Calculated properties

| Compound | System | Functional | Remark | Result |
|---|---|---|---|---|
| melt-quenched amorphous InGaZnO$_{4}$ (quench rate 270 K/ps) | O atom (bonded to 1 In and 3 Zn at 2.05 to 2.11 Å), quenched, defect-free, sample ID 7 | HSE06 on r2SCAN geometries | such values missed their lab check; a learned potential made the glass | ¹⁷O NMR quadrupolar coupling parameter C_Q -4.10 MHz |
| amorphous In-Ga mixed oxide with a molar In-to-Ga ratio of 3:1 | O atom (bonded to 3 In; 3.16 Å from the defect) at an O vacancy (charge +2; the missing O was bonded to 4 In; nearest metals In at 2.3 Å, In at 2.3 Å, In at 2.5 Å, In at 3.0 Å and In at 3.2 Å) | LAK on r2SCAN geometries | such values missed their lab check; a learned potential made the glass; includes a lasting rearrangement of the glass | ¹⁷O NMR quadrupolar coupling parameter C_Q 5.26 MHz |
| amorphous Ga$_{2}$O$_{3}$ (a-Ga$_{2}$O$_{3}$) | O atom (bonded to 3 Ga; 3.99 Å from the defect) at an O vacancy (charge 0; the missing O was bonded to 3 Ga; nearest metals Ga at 1.6 Å, Ga at 1.6 Å, Ga at 1.9 Å, Ga at 3.4 Å and Ga at 3.5 Å) | r²SCAN | such values missed their lab check; a learned potential made the glass; the sign means little, as η is near 1 | ¹⁷O NMR quadrupolar coupling parameter C_Q 2.72 MHz; quadrupolar asymmetry parameter η$_{Q}$ 0.94 |
| amorphous In-Zn mixed oxide with a molar In-to-Zn ratio of 2:1 | O atom (bonded to 4 In; 3.06 Å from the defect) at an O vacancy holding one H (charge +1; as H on metal; the missing O was bonded to 4 In; nearest metals In at 2.1 Å, In at 2.2 Å, In at 2.6 Å, In at 3.0 Å and In at 3.5 Å) | r²SCAN | such values missed their lab check; a learned potential made the glass | ¹⁷O NMR quadrupolar coupling parameter C_Q -2.13 MHz; quadrupolar asymmetry parameter η$_{Q}$ 0.50 |